DFT results

At the the study of adsorption in HSE06 (starting from r²SCAN's structures) level, an Al₁₈Zn₇Mo₉MgGe(100) slab (#1) (remark: on one of two sides that nearly tie) shows an E_ads(H) from HSE06 of -0.71 eV and a HSE06 adsorption energy difference ΔE_H* − ΔE_N* of 0.96 eV. According to DFT-r2SCAN, NiHfB₂O₆ (#148) has a site magnetic moment (max.) of 1.69 Bohr magnetons, a saturation magnetization of 0.00 T and a ferromagnetic stabilization energy relative to the lowest competing magnetic order of -2 meV per magnetic atom. At the DD-RSH-CAM level, AlBO3 (C2/c) shows a computed VBM–CBM gap of 10.61 eV. According to DFT-PBEsol, the (21-30) surface of hexagonal ZrO (P-62m) has a γ_surf of 2.02 J/m2. At the r²SCAN+U level, Rh₂Ni₁₇O₂₀ (#2) shows a net magnetic moment μ of 0.05 μB/atom. At the DFT-r2SCAN level, the (310) surface of InAl4N5 (Cmc21) shows a γ_surf of 2.17 J/m2. According to r²SCAN+rVV10, NdAsSe (#62) has an enthalpy of formation of -1.72 eV per atom. According to DFT-r2SCAN, RaSi₅PN₉ (#31) has a net magnetic moment μ of 0.00 μB/atom. At the DFT-r2SCAN level, Ca2AlTaO6 (R-3) shows a cell volume per atom of 11.1 Å³/atom. At the DFT-r2SCAN level, a MoW₂Ta(1-10) slab (#1) shows a γ_surf of 3.27 J/m2. According to DFT-HSE06, OsMg₁₅Br₆Cl₂₆ (#12) has a computed min. direct gap of 3.75 eV and a computed band gap with SOC of 3.46 eV. According to DFT-r2SCAN, an AlNb₄(110) slab (#69) has a γ_surf of 2.34 J/m2. According to DFT-r2SCAN, Hf5O2N5 (C2/m) has a shear modulus G of 144 GPa and a Young's modulus of elasticity of 364 GPa. At the DFT-r2SCAN level, Zn2Ge3O8 (P4332) shows an enthalpy of formation of -1.78 eV per atom. According to DFT-HSE06, AuLiF₄ (#36) has a computed VBM–CBM gap of 4.27 eV. At the DFT-r2SCAN level, Mo2NiRu (I4/mmm) shows a shear modulus G of 127 GPa and a Young's modulus of elasticity of 332 GPa.